- hydrolysis of the Si-Si bond in Si(SiH3)2(OH)-SiH3 (a cluster model of silicon) in aqueous solution, pure water, 3 explicit water molecules added, via the associative pathway: B3LYP-D4/C-PCM (remark: this method missed its lab check) G(top) − G(bottom) at 25 °C for the two points that set the ωB97M-V barrier 113.7 kJ mol⁻¹